Simulation summary

Within r2SCAN+rVV10, rhombohedral DyNaTe2 in No. 166 is found to have a shear modulus of 23 GPa and a Young's modulus of 56 GPa.

Within a constant relaxation time in r2SCAN with spin-orbit coupling, monoclinic SnSrTe2 in No. 6 (temperature: 300, doping: 20) is found to have a Seebeck coefficient with 10²⁰ electrons per cm³ at 300 K from the bands alone of -61 μV/K and a Seebeck coefficient with 10²⁰ holes per cm³ at 300 K from the bands alone of 88 μV/K.

hexagonal Co2Mo3Si3 in No. 193 was studied in DFT-r2SCAN, where its formation energy equals -0.36 eV per atom.

Within r2SCAN+rVV10, orthorhombic HfBaSe2S in No. 62 is found to have a density of 6.37 g/cm³, an energy above competing phases of 1 meV/atom and a cohesive energy of 5.50 eV/atom.

rhombohedral Hf8PtAs4Te8 in No. 166 was studied in DFT-r2SCAN, where its bulk modulus equals 66 GPa.

Within DFT-r2SCAN, rhombohedral Sc3CuO6 in No. 146 (remark: the magnetic order is undecided) is found to have a magnetic moment of 0.20 μB per atom.

A (101)-oriented surface of monoclinic InPb2Te2Br in No. 11 was studied in r2SCAN+rVV10, where its surface energy equals 0.34 J/m².

Within DFT-HSE06, rhombohedral RaCN2 in No. 166 is found to have a calculated band gap of 3.61 eV.

Within DFT-r2SCAN, orthorhombic Cu5Pd5Ca2 in No. 47 is found to have a formation energy of -0.38 eV per atom.

Within a learned potential, on a structure that the potential relaxed and DFT didn't, ScHf3N4Te2 in P-3m1 is found to have a volume by a learned potential, on a structure that it relaxed and DFT didn't of 16.35 Å³ per atom, a formation energy by a learned potential, on a structure that it relaxed and DFT didn't of -1.573 eV per atom and an energy above rivals by a learned potential, on a structure that it relaxed and DFT didn't of 51 meV per atom.

Within DFT-r2SCAN, monoclinic CuPd6Te in No. 12 is found to have a density of 11.20 g/cm³, an energy above competing phases of 31 meV/atom, a cohesive energy of 4.00 eV/atom and a states at Fermi level of 0.42 per eV per atom.

Within DFT-r2SCAN, orthorhombic Ga7Ru8Ta2Ge in No. 38 is found to have a formation energy of -0.48 eV per atom.

trigonal Ir2Sr5O9 in No. 150 was studied in DFT-r2SCAN, where its volume equals 14.4 Å³ per atom.

Ba8Bi4ScGa3O24 in I4/mmm was studied in DFT-r2SCAN, where its volume equals 14.1 Å³ per atom.

monoclinic Hg7Pd3 in No. 11 was studied in DFT-r2SCAN, where its bulk modulus equals 68 GPa.

monoclinic PdCu8O9 in No. 15 was studied in DFT-HSE06, where its formation energy equals -0.70 eV per atom.